{"formula": "5-atom manganese cluster on the (110) surface of molybdenum", "case": "lowest-energy isomer identified, without surface reaction", "xc": "DFT-PBEsol", "remark": "the same calculation in r2SCAN+rVV10 missed its lab check", "binding energy per atom relative to isolated adatoms (positive = bound) [eV]": 0.39, "E_(N−1) + E1 − EN (adsorbed clusters and isolated adatom) [eV]": 0.51, "cluster binding energy per atom with respect to atoms in vacuum (> 0 if bound) [eV]": 4.09, "dissociation energy into adsorbed 3-atom and 2-atom clusters [eV]": 0.71}